First-principles data

- Ti(C6H6)2 adsorbed on Si-terminated C54 TiSi2(111) with 17.6 × 10¹⁴ atoms/cm² of predeposited Si, A = 1.82 nm²: rev-vdW-DF2 (remark: the layer is metastable) closest Ti(ads)–Si(surf) contact 2.78 Å, longest Ti–C bond in the adsorbed species 2.38 Å, longest C-C bond length in the adsorbate 1.43 Å
- Ti(cyclo[CCHCHCHCH])Cp adsorbed on Si-terminated TiSi(210) (axes b < c < a): rev-vdW-DF2 closest Ti(ads)–Si(surf) contact 2.46 Å, shortest Ti_ads–Ti_surf distance 3.15 Å, closest C(ads)–Si(surf) contact 1.98 Å, closest C(ads)–Ti(surf) contact 2.31 Å, longest Ti–C bond in the adsorbed species 2.35 Å, longest C-C bond length in the adsorbate 1.46 Å